{"formula": "clean Mo(110) surface after addition of 4.8 F/nm²", "case": "recoil ejection of MoF from the surface, outward-normal kick to the whole MoF group incl. shared ligands, 10 Mo-Mo, 1 Mo-F and 2 F-Mo bonds to the surface, Mo 1.37 Å below the highest atom, 0.84 nm² cell, 0 K", "xc": "r2SCAN molecular dynamics", "remark": "this method missed its lab check on differences between elements' cohesive energies; it probably has to squeeze past another atom; the threshold for a recoil of one of its atoms alone could be quite different", "threshold recoil energy E_th [eV]": 9.55, "recoil threshold energy normalised by the frozen-atom removal energy": 1.12}
{"formula": "hydroxylated hexagonal La2O3(0001), with 10.0 OH per nm²", "case": "O atom (in CHO2; bonded to C; accepting an H bond from O) of reacted HCOOH (split into CHO2 (on La) and H (on O)), coverage 0.83 per nm²", "xc": "r2SCAN ΔSCF on r2SCAN+rVV10 geometries", "remark": "not checked against measurements; one of several forms of this termination; the surface is metastable, as it has a lower form; other products may be lower", "initial-state component of the O 1s binding energy shift with respect to O bound to C in gaseous HCOOH [eV]": -1.93}
{"formula": "antipolar orthorhombic (Pbca) HfO2 with La on 12.5% of the cation sites and compensating vacancies on 3.12% of the O sites, with the dopants filling adjacent cation planes in turn, normal to the polar phase's a axis", "case": "Hf28La4O62 periodic cell, no epitaxial constraint, relaxed lattice", "xc": "HSE06 on r2SCAN+rVV10 geometries", "remark": "not checked against measurements", "offset of the highest occupied level from that of the polar Pca2_1 phase, aligned at the anions [eV]": 0.07, "CBM relative to the polar Pca21 phase's CBM, anion-aligned [eV]": 0.35}
{"formula": "monoclinic gallium sesquioxide", "case": "Li_Ga-V_O complex, with the Ga site 4-coordinated by O (⟨d⟩ = 1.84 Å) and the O site 3-coordinated by Ga (⟨d⟩ = 1.91 Å), net spin moment 2 μ_B at q = +2, 1 μ_B at q = +1", "xc": "r²SCAN", "remark": "one charge would lose its carrier to a band; the host also self-traps holes; such energies were too low in their lab check", "vertical optical ionization energy, hole to the valence band, initial charge state +2 [eV]": 0.74}
{"formula": "V_O near the a-Al2O3/β-Ga2O3(-201) interface", "case": "5.0 Å into the amorphous Al2O3 from interface 1, at a site bonded to 3 Al, Fermi level at the VBM of β-Ga2O3, against O2 molecules", "xc": "HSE06", "remark": "one site in one model; a lower structure may be missing; not checked against measurements", "defect formation energy E_f for q = +2 [eV]": -2.83}
{"formula": "amorphous Ta50C25N25 with one Ta atom replaced by P", "case": "site-averaged", "xc": "RPBE on r2SCAN geometries", "remark": "not checked against measurements; a learned potential made the glass", "substitutional formation energy referenced to bulk P and bulk Ta [eV]": 2.01}
{"formula": "GaN:Ti (P63mc, [Ti] = 1.2×10²¹ cm⁻³, 2.78% of Ga sites)", "case": "dopants neutral and periodically arranged, cell fixed at undoped r2SCAN, Wyckoff site symmetry m, no SOC", "xc": "LAK on r2SCAN geometries", "remark": "not checked against measurements; another form is close in energy, and other methods may prefer it; dopant states pin the Fermi level, so the carrier count is an estimate", "CB velocity ratio (doped/undoped, corrected for zone folding, at the E_F expected for 1 e⁻ per dopant)": 0.95, "spectral weight of the unfolded conduction band at the level corresponding to one electron per dopant [%]": 90, "fraction of conduction-band weight on titanium at the level one electron per dopant would fill to [%]": 6.8, "projected weight of the undoped conduction band on the atom to be replaced, at the level one electron per dopant would reach [%]": 1.0}
{"formula": "amorphous SiO2 on amorphous InGaZnO4", "case": "In atom (bonded to 5 O at 2.04 to 2.37 Å; 2.9 Å from the defect's centre; 2.2 Å into the amorphous InGaZnO4 from the interface) at a Ga vacancy with added H (charge 0; 2.8 Å into the amorphous InGaZnO4 from the interface) in a stack", "xc": "HSE06 ΔSCF", "remark": "atoms' shifts narrowly missed their lab check; one small model of the interface; includes a wider rearrangement of the stack", "In 3d core-electron binding energy shift (ΔCEBE), zeroed at the interior average of the amorphous InGaZnO4 film without the defect [eV]": 0.52}
{"formula": "the aqueous reaction SiF2(OH)(CH3) + S(O)2(OH)(OOH) → SiF2(OH)(OCH3) + H2SO4", "case": "undissociated molecules at 1 mol/L in pure water, no explicit solvent", "xc": "r2SCAN-D4/SMD//B3LYP-D4", "remark": "checked against only a few measurements", "reaction free energy at 25 °C [kJ/mol]": -326.8}
{"formula": "one Nb atom replacing one Si atom 0.4 Å under the Si-terminated (10-12) face of TaSi2", "xc": "r2SCAN+rVV10 on rescaled rev-vdW-DF2 geometries", "remark": "the same calculation in rev-vdW-DF2 missed its lab check on pure metals", "formation energy of substitutional Nb on the Si site (referenced to the elemental solids) [eV]": 1.61, "E_seg (vs. equivalent site 4.2 Å deep, negative when this site is preferred) [eV]": -0.29}
{"formula": "α-cristobalite SiO2(101) with 4.9 single silanols per nm²", "case": "band of the O-H stretch of weakly hydrogen-bonded OH bonded to Si (the higher in wavenumber of 2 such; one mode per cell) at the reacting site before the step O-HfI3* + H2S → O-HfI2(SH)* + HI (earlier: HfI4 binds at O-H and loses I as HI), 1.6 nm² cell", "xc": "r2SCAN+rVV10", "remark": "not checked against measurements", "IR band intensity per simulation cell (electric field along the surface normal) [km/mol]": 2.4}
{"formula": "cubic elemental rhodium", "sg": "Fm-3m, no. 225", "case": "V randomly substituted for Rh, 12.0 defects per 100 lattice sites", "xc": "PBEsol", "typical nearest-neighbour V–V separation [angstrom]": 2.83, "typical separation of V from its nearest Rh neighbour [angstrom]": 2.57, "typical nearest-neighbour Rh–Rh separation [angstrom]": 2.63}
{"formula": "tetragonal tin(II) oxide", "sg": "P4/nmm, no. 129", "case": "(001) cleavage, litharge structure, cleaved between atomic planes 2.48 Å apart, Sn-terminated on both faces", "xc": "r2SCAN+rVV10", "traction at a rigid opening displacement of 0.15 Å [GPa]": 1.04, "traction at a rigid opening displacement of 0.3 Å [GPa]": 1.68, "traction at a rigid opening displacement of 0.45 Å [GPa]": 1.99, "traction at a rigid opening displacement of 0.6 Å [GPa]": 2.08, "traction at a rigid opening displacement of 0.8 Å [GPa]": 2.13, "traction at a rigid opening displacement of 1.05 Å [GPa]": 1.91}
{"formula": "crystalline Cr(C4H6)(CO)4, with C4H6 given by the SMILES C=CC=C", "case": "molecular solid crystallizing in P-1, primitive cell containing 2 formula units", "xc": "r2SCAN+rVV10//rev-vdW-DF2", "remark": "the same calculation in rev-vdW-DF2 missed its lab check on differences between like compounds; melting and decomposition are ignored", "common logarithm of the equilibrium vapor pressure in Pa at -25 °C": -2.7, "common logarithm of the equilibrium vapor pressure in Pa at 25 °C": 0.4, "common logarithm of the equilibrium vapor pressure in Pa at 75 °C": 2.6, "T_sub(P_vap = 1 Torr) [K]": 337}
{"formula": "bare Al(111)", "case": "ordered monolayer of the carboxylic acid C12H24O3 (R-COOH → RCOO* + ½ H2, R = 11-hydroxyundecyl), 4.15 molecules per nm², 2 per cell", "xc": "rev-vdW-DF2", "remark": "this kind of calculation missed its lab check; such changes were mostly too negative; a thicker slab binds a little more weakly", "ΔΦ [eV]": -2.27}
{"formula": "N2H4 on chd-precovered Ru(0001) (1.3 chd/nm²)", "case": "1.59 nm² cell, chd: 1,3-cyclohexadiene", "xc": "rev-vdW-DF2", "remark": "the search may have missed a lower arrangement of the layer", "net Bader charge of the adsorbate [e]": 0.13, "work function change upon adsorption, ΔΦ [eV]": -0.59, "maximum harmonic vibrational wavenumber of the adsorbate [1/cm]": 3342}